Simulation summary

pristine (110) facet of Mo, ordered monolayer of the carboxylic acid C12H24O3 (R-COOH → RCOO* + ½ H2, R = 11-hydroxyundecyl), 4.77 molecules per square nanometre, with 1 in the computational cell | BEEF-vdW on rev-vdW-DF2 geometries (remark: not checked against measurements) | work function of the uncoated surface: 4.79 eV
dissociative ionization of gaseous CF3 into CF2 + F⁺ + 2 e⁻ by electron impact | B2GP-PLYP-D3(BJ)//ωB97X-D3(BJ) (remark: not checked against measurements) | thermochemical threshold energy at 0 K: 21.04 eV
reaction Pt(cyclo[CH2CH2CHCHCH2CHCHCH])(CH3)2* → Pt(CH3)2* + cyclo[CH2CH2CHCHCH2CHCHCH]* on Si-terminated PtSi(011) (axes b < a < c) | harmonic transition-state theory on optB88-vdW//rev-vdW-DF2 (remark: the same calculation in rev-vdW-DF2 missed its lab check on barriers; a pose with a barely broken bond is lower; the surface itself rearranges; the saddle is mainly another motion than the bond's breaking) | log10 of the backward rate constant in s⁻¹ (300 °C, per site at unit coverages): -2.7
methylated silica glass (SiCOH) with equal numbers of methyl groups and Si atoms (simulation cell Si22C22O33H66), reaction Si-CH3 + HCl → Si-Cl + CH4 of one molecule with one Si-CH3 bond, single typical site: bond length 1.84 Å, Si under attack with 3 O and 1 C neighbors, departing C with 3 H and 1 Si neighbors and angles to the bond of 111°, 111° and 111° | r²SCAN+rVV10 (remark: the glass is a bond-switching model) | zero-point correction to the energy of the molecule beside the bond before it reacts (relative to the free gas and the empty glass): 0.05 eV | zero-point correction to the transition-state energy (relative to the free gas and the empty glass): 0.06 eV | zero-point correction to the reaction energy (from the free gas and the empty glass, with the by-product removed to the gas): 0.08 eV
gaseous CHF2CF2, name: 1,1,2,2-tetrafluoroethyl radical | PBE0-D3(BJ)//ωB97X-D3(BJ) (remark: this method's mean absolute error is over its lab check's limit) | adiabatic electron affinity: 1.36 eV
gaseous GaMe(iBu), name: isobutyl(methyl)gallium | binary-encounter-Bethe (BEB) theory on Hartree-Fock orbitals with an ωB97M-V threshold (remark: not checked against measurements) | electron-impact ionization rate coefficient (Maxwellian electrons, kT = 2 eV): 8.8e-16 m³/s | electron-impact ionization rate coefficient (Maxwellian electrons, kT = 3 eV): 4.9e-15 m³/s | electron-impact ionization rate coefficient (Maxwellian electrons, kT = 5 eV): 2.6e-14 m³/s | electron-impact ionization rate coefficient (Maxwellian electrons, kT = 10 eV): 1.2e-13 m³/s
the reactant complex of the gas-phase abstraction Pt(CH3)2(cod) + OH → Pt(CH2)(CH3)(cod) + H2O, doublet; cod: 1,5-cyclooctadiene | PBE0-D3(BJ)//ωB97X-D3(BJ) (remark: not checked against measurements) | enthalpy at 298 K relative to the separated reactants: -90.5 kJ/mol
wurtzite aluminum nitride (P6_3mc), Ga substitutional on Al (Ga_{Al}), uncharged defects, concentration 1×10^20 cm^-3 | HSE06 (partly with r²SCAN force constants) + T-matrix and Boltzmann transport (remark: the same calculation in r2SCAN missed its lab check) | mean phonon-defect scattering rate (2 THz): 0.37 ns⁻¹ | mean phonon-defect scattering rate (3 THz): 2.7 ns⁻¹ | mean phonon-defect scattering rate (4 THz): 16 ns⁻¹ | mean phonon-defect scattering rate (6 THz): 190 ns⁻¹ | mean phonon-defect scattering rate (8 THz): 61 ns⁻¹ | mean phonon-defect scattering rate (12 THz): 57 ns⁻¹
gaseous SnF(OH)2, name: fluorodihydroxotin | B2GP-PLYP-D3(BJ)//ωB97X-D3(BJ) (remark: not checked against measurements) | vertical ionization energy: 9.60 eV | adiabatic ionization energy: 8.69 eV | vertical electron affinity: 2.60 eV | adiabatic electron affinity: 3.37 eV | anion vertical detachment energy: 3.96 eV
t-Hf0.25Zr0.75O2:Gd (P42/nmc) with 12.5% Gd on the cation sublattice and 3.12% charge-compensating V_O on the O sublattice, fully relaxed, single Zr21Hf7Gd4O62 SQS | GGA-PBEsol (remark: not checked against measurements; the tetragonal cell is distorted, and is tetragonal only on average) | shortest edge of the pseudocubic cell: 5.122 Å | middle edge of the pseudocubic cell: 5.124 Å | longest edge of the pseudocubic cell: 5.146 Å
cyclo[CCHCHCHCH] adsorbed on Si-terminated NiSi2(111) | rev-vdW-DF2 | shortest bond from adsorbate C to surface Si: 1.90 Å | shortest bond from adsorbate C to surface Ni: 2.07 Å | longest C-C bond length within the adsorbate: 1.52 Å | longest C-H bond length within the adsorbate: 1.10 Å
isolated Ne⁰–Rh⁰ atom pair, for the lowest-energy unrestricted determinant found | scalar-relativistic PBE0 (remark: unlike r2SCAN's) | net number of unpaired spins (2 Å apart): 1
a-In–Ga–Zn–O with cation ratio In:Ga:Zn = 5:1:6, O atom (bonded to 1 In and 3 Zn; 3.64 Å from the defect) at interstitial H (charge -1; as H on metal; nearest metals Zn at 1.7 Å, Zn at 1.7 Å, Zn at 1.8 Å, In at 2.9 Å and Zn at 3.3 Å) | r²SCAN (remark: such values missed their lab check; a learned potential made the glass; usually not the lowest form at this charge; includes a lasting rearrangement of the glass) | quadrupole coupling C_Q of ¹⁷O: 2.38 MHz | field-gradient asymmetry η: 0.71
clean (111) surface of platinum, reaction Mo(NMe2)4 → C8H23MoN4* + H* (by C-H scission; Mo(NMe2)4 = tetrakis(dimethylamido)molybdenum), 1.07 nm² periodic slab, gas held at 10 Pa | transition-state theory on r²SCAN+rVV10 (remark: this method missed its lab check on sticking probabilities; with estimated vibrations) | Arrhenius activation energy of the reaction from the adsorbed state (250 °C): 0.74 eV | log10 of the prefactor of the reaction from the adsorbed state in s⁻¹ (250 °C): 14.0 | log10 of the rate constant of the reaction from the adsorbed state in s⁻¹ (250 °C): 6.9 | log10 of the reverse rate constant in s⁻¹ (250 °C): 5.2
reaction CH2CHCO* + O* → CHCHCO* + OH* on the Ru(0001) surface | rev-vdW-DF2 | C-H distance in the transition state (breaking bond): 1.54 Å | H-O distance in the transition state (forming bond): 1.31 Å | magnitude of the transition state's imaginary frequency (rigid slab): 1615 cm-1 | net Bader charge on the adsorbate in the transition state: -1.49 e | zero-point correction to the forward barrier: -0.13 eV
isolated Sc⁰–Ru⁰ atom pair, energies in the center-of-mass system, classical scattering by the repulsive branch of the lowest state identified | scalar-relativistic ωB97M-V (remark: not checked against measurements) | momentum-transfer cross section (at 100 eV): 3.63 Å² | momentum-transfer cross section (at 300 eV): 2.36 Å² | momentum-transfer cross section (at 1000 eV): 1.33 Å² | momentum-transfer cross section (at 3000 eV): 0.670 Å²
the gas-phase reaction PH2(tBu) → PH3 + Me2C=CH2 | ωB97M(2)//PBE0-D3(BJ) (remark: not checked against measurements) | activation enthalpy at 298 K (one step): 290.2 kJ/mol
3C-SiC (F-43m), Hf on C's site, charge +2, Hf relaxed off the site, like an interstitial beside a vacancy | r²SCAN | on-site force constant of Hf (softest direction): 27.1 eV/Å² | on-site force constant of Hf (intermediate direction): 38.9 eV/Å² | on-site force constant of Hf (stiffest direction): 38.9 eV/Å²
Mo(CH3NCH2)(N(CH3)2)3 adsorbed on Si-terminated hexagonal MoSi2(10-11) | rev-vdW-DF2 (remark: some starts fell apart, so it may be short-lived) | shortest bond from adsorbate Mo to surface Si: 2.59 Å | shortest bond from adsorbate C to surface Si: 1.95 Å | shortest bond from adsorbate N to surface Si: 1.81 Å | longest Mo-N bond length within the adsorbate: 2.46 Å | longest C-N bond length within the adsorbate: 1.49 Å
Si2N2O (Cmc21), Al on Si's site next to interstitial H, charge 0, C1 symmetry, local vibrational mode: the highest of 2, mainly a stretch of N-H | r²SCAN | anharmonic fundamental wavenumber (along this mode alone): 3157 cm-1 | anharmonic first-overtone wavenumber: 6168 cm-1 | anharmonic fundamental wavenumber (with D in place of H): 2332 cm-1 | anharmonic H/D wavenumber ratio: 1.354 | anharmonic change of the wavenumber (from the harmonic one): -4.4 %
an adlayer of BH on Ni(111), 0.85 nm² cell | RPBE//rev-vdW-DF2 (remark: not checked against measurements) | mean formation energy per adsorbate (1.2 per nm², against BH3(g) and H2(g)): -1.13 eV | mean formation energy per adsorbate (4.7 per nm², against BH3(g) and H2(g)): -1.17 eV | mean formation energy per adsorbate (7.1 per nm², against BH3(g) and H2(g)): -1.17 eV | mean formation energy per adsorbate (9.4 per nm², against BH3(g) and H2(g)): -1.18 eV | mean formation energy per adsorbate (11.8 per nm², against BH3(g) and H2(g)): -1.14 eV | mean formation energy per adsorbate (14.2 per nm², against BH3(g) and H2(g)): -1.06 eV
gas-phase reaction Zr(OMe)3(OiPr) → ZrH(OMe)3 + Me2CO | PBE0-D3(BJ) (remark: not checked against measurements) | reaction enthalpy at 298 K: 218.5 kJ/mol | reaction entropy at 298 K and 1 bar: 168 J/(mol K)
reaction RhCl(PF3)2* + B* → Rh(PF3)2* + BCl* on the Rh(211) surface | harmonic transition-state theory on optB88-vdW//rev-vdW-DF2 (remark: the same calculation in rev-vdW-DF2 missed its lab check on barriers; a bond is so stretched that an adsorbate may be little more than its pieces; the barrier may be far too high, as the path may not begin at the reactant's lowest pose; the path may not begin at the reactant's pose) | log10 of the forward rate constant in s⁻¹ (200 °C, per site at unit coverages): -1.9 | log10 of the forward rate constant in s⁻¹ (300 °C, per site at unit coverages): 0.5 | log10 of the forward rate constant in s⁻¹ (400 °C, per site at unit coverages): 2.3
cubic diamond (carbon), nitrogen–vacancy centre (Vac_{C}–N_{C}), charge -1, spin 1, about C3v symmetry, nucleus: N with 3 C at 1.47 Å, part of the defect, 2.74 Å from the atom with the most spin | DD-PBE0 on HSE06 geometries | isotropic ¹⁴N hyperfine coupling a: -2.49 MHz | axial ¹⁴N hyperfine coupling b (A∥ = a + 2b): 0.11 MHz | quadrupole coupling eQVzz/h of ¹⁴N: -7.27 MHz | net spin on the atom (in its Voronoi cell): 0.010 electrons
InGaZnO4 (amorphous, low density, 5.53 g/cm³), O atom (bonded to 1 Ga and 2 Zn; 2.83 Å from the defect) at an O vacancy holding one H (charge +1; as H on metal; the missing O was bonded to 1 Ga and 2 Zn; nearest metals Zn at 2.1 Å, Ga at 2.2 Å, Zn at 2.5 Å, Zn at 3.3 Å and Ga at 3.8 Å) | LAK on r²SCAN geometries (remark: such values missed their lab check; a learned potential made the glass; includes a lasting rearrangement of the glass) | quadrupole coupling C_Q of ¹⁷O: 3.87 MHz
encounter complex of Ru(C6H6) and SiH2Cl2 en route to the oxidative-addition product RuH(SiHCl2)(C6H6) in the gas phase, triplet electronic state | PBE0-D3(BJ)//ωB97X-D3(BJ) (ωB97X-V for some structures) (remark: not checked against measurements) | enthalpy at 298 K relative to the separated reactants: -14.1 kJ/mol
a free-standing (111) film of 5 cation layers cut from polar orthorhombic (Pca21) HfO2, polar axis c, with 4 × (O replaced by NH) on each face per 45 Å² cell | r²SCAN+rVV10 (remark: not checked against measurements) | polar displacement in the film's middle as a share of the bulk's (along the bulk's direction): 74 % | polar displacement of the cations relative to the anions in the film's middle (in-plane magnitude): 0.213 Å | polar displacement of the cations relative to the anions in the film's middle (toward the positive face): 0.066 Å
gas-phase reaction AlH2(acac) → AlH2 + acac, acac: acetylacetonate | RPBE//PBE0-D3(BJ) (remark: not checked against measurements) | reaction enthalpy at 298 K: 501.9 kJ/mol
amorphous In-Ga-Zn oxide (In:Ga:Zn = 3:1:1), In atom (bonded to 5 O; 3.46 Å from the defect) at an O vacancy (charge +2; the missing O was bonded to 2 In and 1 Zn; nearest metals In at 2.6 Å, In at 2.6 Å, Zn at 2.9 Å, Ga at 3.1 Å and In at 3.5 Å) | LAK on r²SCAN geometries (remark: such values missed their lab check, which had only other elements; a learned potential made the glass; includes a lasting rearrangement of the glass) | quadrupole coupling C_Q of ¹¹⁵In: 211 MHz
clean (111) surface of copper, reaction Ru(chd)(CO)3 → Ru(chd)(CO)2* + CO* (Ru(chd)(CO)3 = tricarbonyl(1,3-cyclohexadiene)ruthenium), 0.88 nm² supercell | r²SCAN+rVV10 (remark: not checked against measurements) | reaction energy (from the separated reactants to the adsorbed products): -1.77 eV
the reaction Si2H6* + F* → SiH3SiH2* + HF* on Si-terminated TaSi2(10-12) | rev-vdW-DF2 (remark: this method missed its lab check; an adsorbate has partly split; a lower path, on which other bonds change too, may exist; a much lower path may exist) | activation barrier from the separately adsorbed reactants: 2.29 eV
fluorine-passivated Si(100)-2×1 surface with a single F on every dimer atom, Hf atom (bonded to 4 Cl, and to F of the surface) of intact adsorbed HfCl4, θ = 0.85 nm⁻² | r²SCAN ΔSCF on r²SCAN+rVV10 geometries (remark: not checked against measurements; at best metastable, as a reacted form is lower; less sure for a transition metal in a compound) | initial-state part of the Hf 4f7/2 shift (relative to Hf bonded to 4 Cl in gaseous HfCl4): 0.40 eV